## Sr3Cu2FeO9 (space group No. 164)
r2SCAN results
d_NN(Fe–O): 1.85 Å
d_NN(Cu–O): 1.90 Å
d_NN(Sr–O): 2.69 Å

## K2U2ZrSe6 (space group No. 12)
r2SCAN+rVV10 results
net magnetic moment μ: 0.55 μB per atom